Simulation summary

| crystal | space group | system | method | result |
|---|---|---|---|---|
| AuAgAl | R3m, no. 160 | - | MACE-MPA-0 (machine-learned potential) | volume 17.4 Å³ per atom |
| GeSb₂Se₂Te₂ | R3m, no. 160 | two-dimensional crystal, 1-layer slab | rev-vdW-DF2 | calculated smallest direct gap 0.875 eV |
| RuCuAl4 | P4/mmm | neutral Al interstitial, 24-atom cell, from the pure elements | MACE-MPA-0 (machine-learned potential) | formation energy 0.57 eV |
| In2GaN3 | P3m1 | neutral In vacancy (site 3 of 4), 36-atom cell | rSCAN | largest spin moment on one atom 0.549 μB |
| InAlZnO₄ | R3m, no. 160 | - | PBE0@PBE | calculated band gap 4.32 eV |
| ScGaMgO₄ | R3m, no. 160 | (11-20) slab, 5.0 Å slab | DFT (PBE) | electron affinity 2.69 eV |
| niobium oxide diiodide | C2, no. 5 | two-dimensional crystal, layer count 2 | PBE+D3(BJ) | cleavage energy 0.30 J/m² |
| NiAuSn₂ | P-3m1, no. 164 | (11-20) slab, 6.3 Å slab | DFT (PBE) | density of states within about 0.2 eV of the Fermi level 0.582 states/eV per atom |